the reaction CH2C(CH)O* → CH2C(C)O* + H* on Ru(10-11); optB88-vdW//rev-vdW-DF2 (remark: the same calculation in rev-vdW-DF2 missed its lab check); activation energy from the adsorbed reactant: 0.51 eV
H₃PO₄-mediated Si–Ge bond scission in the SiGe model cluster Si(GeH₃)(OH)₂-GeH₃ in water, 3 added explicit waters, c(etchant) = 1 mol/L, along the associative path; ωB97M-V/C-PCM//B3LYP-D4 (remark: this method missed its lab check; ωB97M-V's barriers for Ge and SiGe are far above those from measured etch rates); effective activation Gibbs energy at 25 °C (maximum rise above the lowest preceding minimum, reactants included): 76.4 kJ mol⁻¹; per-bond log10 TST rate (rate in s⁻¹) for 1 M etchant at T = 25 °C: -0.6
gas-phase dissociation ZnEtF⁻ → ZnF⁻ + C2H5; ωB97M-V//ωB97X-D3(BJ) (remark: not checked against measurements; the ion is at best metastable; a dipole-bound anion wouldn't show in this basis); fragmentation energy at 0 K: 1.01 eV
gas-phase dissociation Se(vinyl)⁻ → Se + C2H3⁻; ωB97M-V//ωB97X-D3(BJ) (remark: not checked against measurements); fragmentation energy at 0 K: 4.50 eV
hcp Ru(0001) / 6 atomic planes of Ta-terminated anti-CdI2-type Ta2N(0001) / hcp Ru(0001) junction, stack listed bottom to top, 9:7:9 surface unit cells, maximum strain 0.2%, twist between close-packed rows of successive crystals 19° then 19°; r2SCAN meta-GGA (remark: this method missed its lab check; an idealized interface); work of adhesion W_ad of the interface between Ta₂N and the top Ru layer: 5.54 J m-2
aqueous species Al(H₃SiO₄)(OH)(H₂O)₄⁺, octahedral, singlet, ligand bound by 1 O, protonated at O ×3; ligand, in any protonation state: silicate; ωB97M-V/SMD//B3LYP-D4 with no outer waters; IAO partial charge of Al: 1.48 e; H₃SiO₄ ligand charge (IAO): -0.56 e; mean net charge per inner-sphere water molecule in the intrinsic atomic orbital basis: 0.18 e; OH ligand charge (IAO): -0.63 e; q_IAO(most positive H): 0.444 e
amorphous oxide with a metal composition of In:Ga:Zn = 3:1:1, O atom (bonded to 4 In; 2.85 Å from the defect) at an O vacancy holding one H (charge +1; as H on metal; the missing O was bonded to 3 In; nearest metals In at 2.0 Å, In at 2.1 Å, In at 2.2 Å, In at 3.2 Å and Ga at 3.6 Å); r2SCAN meta-GGA (remark: not checked against measurements; a learned potential made the glass; without the cell's charged background, about 0.2 eV higher per unit of positive charge; with the core hole its sign may differ); initial-state O 1s core-level binding energy shift relative to the O average in the defect-free film: 0.00 eV; change in the atom's initial-state O 1s binding energy on introducing the defect: 0.21 eV
hydroxylated anatase TiO2(001), with 4.7 terminal OH per nm², after replacing 3.1 OH per nm² by Cl, 1.28 nm² cell; r2SCAN+rVV10; vacuum-referenced VBM of the slab's upper half: -8.10 eV; LUMO level of the upper half of the slab relative to vacuum: -5.81 eV
amorphous oxide with a metal composition of In:Ga:Zn = 10:1:1, In atom (bonded to 5 O at 2.04 to 2.18 Å), defect-free, melt-quenched sample 3; HSE06 on r2SCAN geometries (remark: such values missed their lab check, which had only other elements; a learned potential made the glass); nuclear quadrupole interaction constant C_Q(¹¹⁵In): 250 MHz
amorphous oxide with a metal composition of In:Ga:Zn = 1:3:2, O atom (bonded to 2 Ga and 1 Zn at 1.81 to 1.91 Å), defect-free, melt-quenched sample 1; HSE06 on r2SCAN geometries (remark: such values missed their lab check; a learned potential made the glass); ¹⁷O quadrupolar coupling constant C_Q: 5.23 MHz
methylated amorphous SiO2 (a model of SiOCH), with 2.8 Si-CH3 and 1.4 OH per nm², reaction [C2H3O2]* + CoCp2 → C5H5* + [C2H3O2]Co(C5H5) (CoCp2 = bis(cyclopentadienyl)cobalt) at a full inhibitor layer of acetic acid (bound by AcOH + OH* → C2H3O2* + H2O; 0.7 per nm²), 1.45 nm² cell, gas at 10 Pa; transition-state theory on optB88-vdW//r2SCAN+rVV10 (remark: not checked against measurements; a higher saddle may lie on the way; from a constrained structure, not a true saddle; its electronic state is in doubt; one patch of a glass that a learned potential made; the slab may have a lower form; with estimated vibrations); log10 of the forward rate constant from the adsorbed state (s⁻¹) at 250 °C: -14.9
low-density amorphous structure of InGaZnO₄ at 5.53 grams per cubic centimetre, Zn atom (bonded to 4 O; 2.66 Å from the defect) at an O vacancy holding two H (charge +2; as one H on metal and a hydroxyl; the missing O was bonded to 4 In; nearest metals In at 2.3 Å, In at 2.3 Å, In at 2.3 Å, In at 2.6 Å and Ga at 3.6 Å); r2SCAN meta-GGA (remark: such values missed their lab check; a learned potential made the glass; the sign means little, as η is near 1); C_Q (e²qQ/h) of ⁶⁷Zn: -10.1 MHz; asymmetry parameter η of the electric field gradient tensor: 0.90
gas-phase reaction CH2CNH → CH2CN + H; a collision-limit estimate on ωB97M-V//PBE0-D3(BJ) with Lindemann falloff (remark: not checked against measurements); log10(k_max / s⁻¹) at 300 °C in 100 Pa N₂, with k_max an upper bound on the rate constant: -12.8
amorphous oxide with a metal composition of In:Ga:Zn = 2:1:2, Ga atom (bonded to 4 O at 1.80 to 1.90 Å), defect-free, melt-quenched sample 3; LAK on r2SCAN geometries (remark: such values missed their lab check; a learned potential made the glass); ⁷¹Ga QCC (C_Q): 19.7 MHz
(011̄2) facet of InF₃, ligand transfer F* + AlCl(CH3)2 → Cl* + AlF(CH3)2, which hands Cl to a top In atom (originally bonded to 6 F), 1.17 nm² surface cell; r2SCAN+rVV10 (remark: this method missed its lab check on barriers; a higher saddle may lie on the way; a lower path may exist; the barrier may be largely the molecule's release from another site; the saddle may be that of another motion); intrinsic activation energy (relative to the adsorbed reactant): 0.82 eV; apparent activation barrier relative to the separated reactants: -1.33 eV
Σ5 (210)[001] symmetric tilt grain boundary in θ-CuAl2; RPBE (remark: not checked against measurements); work of separation (W_sep): 1.71 J m-2